DFT results

formula; case; theory; remark; relative IS energy (reference: neutral dangling bond alone + H₂ gas + hole at E_v of GaN) [eV]
threefold-coordinated N with a dangling bond (bonded to three Ga) near Si₃N₄/GaN interfaces on polar GaN faces; 0.8 Å into the GaN from interface 2, the N face, (000-1), of GaN against Si3N4, total charge +1, reaction: N-H + H on an anion → bare N + H2; r2SCAN; "one path at one site in one model; not checked against measurements"; -5.31